Computed values

| compound | symmetry | method | result | observed |
|---|---|---|---|---|
| AlAsS4 | Cmmm | DFT-PBE | cell volume per atom 19.9 Å³/atom | - |
| CHfMoN | I-4m2 | SevenNet-0 (machine-learned potential) | modulus of rigidity (Hill average) 89.88 GPa; Hill-averaged Young's modulus 241.7 GPa; C11 481.0 GPa; C12 186.5 GPa; C13 129.5 GPa; C33 484.4 GPa | - |
| zinc-blende CdTe | F-43m | PET-MAD-S 1.6 (machine-learned potential) | compression modulus 37 GPa | bulk modulus 42 GPa (zincblende) |
| AuBiS2 | P3m1 | DFT-PBEsol | a 4.175 Å; lattice constant c 6.892 Å; crystal density 7.502 g/cm^3; average distance from each atom to its closest neighbor 2.574 Å | - |